Simulation summary

[ωB97M-V//ωB97X-D3(BJ)] the reactant complex of the gas-phase protolysis RhCl3F3 + HCl → RhCl4F2 + HF, quartet (remark: not checked against measurements; a ground state's spin is unsure; a species has a lower, rearranged form): ΔH(298 K) relative to separated reactants = -80.3 kJ/mol
[DD-RSH-CAM] zinc-blende BP (F-43m), Ca on B's site: d_NN(Ca–P) at q = +1 = 2.38 Å, off-center displacement of Ca (charge state +1) = 0.88 Å, d_NN(Ca–P) at q = 0 = 2.41 Å, off-center displacement of Ca (charge state 0) = 0.86 Å, d_NN(Ca–P) at q = -1 = 2.45 Å, off-center displacement of Ca (charge state -1) = 0.85 Å
[r²SCAN+rVV10//rev-vdW-DF2] Mo(PF3)2* on tetragonal MoSi2(110) (Mo/Si termination) (remark: the same calculation in rev-vdW-DF2 missed its lab check; a ligand is bound by another atom than usual): ΔE_f [Mo(s), HF(g), PH3(g), H2(g) reference] = -4.60 eV
[PBEsol ΔSCF on r²SCAN+rVV10 geometries] bare θ-TaN(0001), ending in Ta, surface Ta atom (bonded to 3 N, and to C of the adsorbate; level with the adsorbate-free surface's top heavy atom) beside reacted HCOOH (split into CH2O (on Ta) and O (on Ta)), coverage 1.12 per nm² (remark: its lab check passed, but had no case like this; the surface is metastable, as it has a lower form; other products may be lower): Ta 4f7/2 BE shift from the substrate signal = -0.89 eV
[G0W0@ωB97X-D3(BJ)//ωB97X-D3(BJ)] gaseous Al(MeCp)Me2, name: dimethyl(methylcyclopentadienyl)aluminium: vertical ionization energy from occupied level 1 (counted from the HOMO, degenerate levels as one) = 8.1 eV
[DFT-HSE06] t-phase Hf0.5Zr0.5O2 (space group P42/nmc) with 6.25 cation% Ge and 6.25 cation% Ce, stress-free, one quasi-random Hf14Zr14Ge2Ce2O64 cell (remark: not checked against measurements): ⟨ε_∞⟩ = 4.65
[TASK on r²SCAN geometries] In2O3 (Ia-3) with Si on 1.56% of the In sites (4.8×10²⁰ cm⁻³), periodic array of neutral dopants, site beside 6 O, at the undoped r2SCAN lattice, site symmetry -3, no spin-orbit coupling (remark: not checked against measurements; another form is close in energy, and other methods may prefer it): doped-to-undoped band velocity ratio at the Fermi surface, corrected for supercell band folding = 1, Fermi-surface spectral weight of the unfolded band = 99 %, Si-derived fraction of the band at the Fermi level E_F = 0.4 %, projection of the pristine host band onto the atom the dopant replaces, at the Fermi surface = 0.9 %
[DFT-PBEsol] Zn_6 cluster on monolayer WS2, lowest form found, unreacted with the surface (remark: the same calculation in r2SCAN+rVV10 missed its lab check; a larger cell may hold a lower, longer shape): energy gain per atom on clustering of isolated adatoms (positive if clustering is favorable) = 0.43 eV, E_(N−1) + E_1 − E_N (adsorbed clusters and isolated adatom) = 0.78 eV, energy per atom relative to the bulk metal = 1.03 eV, E_b/n relative to isolated gas-phase atoms (positive = bound) = 0.55 eV, dissociation energy into adsorbed 4-atom and 2-atom clusters = 0.95 eV, dissociation energy into adsorbed 3-atom and 3-atom clusters = 0.87 eV
[DFT-r2SCAN] monoclinic zirconia, Ta in an interstitial position (Ta_i): net atomic charge of Ta from Bader analysis, defect charge state 0 = 1.45 e
[PBEsol on r²SCAN+rVV10 geometries] magnesium- and antimony-doped TiO2 anatase (2 Mg and 4 Sb in place of titanium in 12 formula units), lowest arrangement found, stress-free, space group P-1, the ideal anatase cell's axes a ≤ b (remark: this method missed its lab check): high-frequency dielectric constant along a = 4.86, ε_∞ along b = 4.94, electronic (ion-clamped) permittivity along c = 4.85
[binary-encounter-Bethe (BEB) theory on Hartree-Fock orbitals with an ωB97M-V threshold] gaseous Ir(acac)2, name: bis(acetylacetonato)iridium (remark: not checked against measurements): electron collisional ionisation rate coefficient in a Maxwellian plasma with kT_e = 2 eV = 1.1e-15 m³/s, electron collisional ionisation rate coefficient in a Maxwellian plasma with kT_e = 3 eV = 7.2e-15 m³/s
[r²SCAN+rVV10] Ni (111) surface, no adsorbates, etch step CH3Cl(g) → CH3 (on 3 Ni) + Cl (on 3 Ni) (CH3Cl breaking its C-Cl bond), 0.83 nm² cell (remark: not checked against measurements): E_a from the adsorbed state = 0.49 eV, energy of the transition state relative to the isolated reactants = -0.10 eV, reverse activation barrier, E_a,rev = 2.29 eV, effective activation energy E_a,eff (largest uphill climb from any state to a later one) = 0.49 eV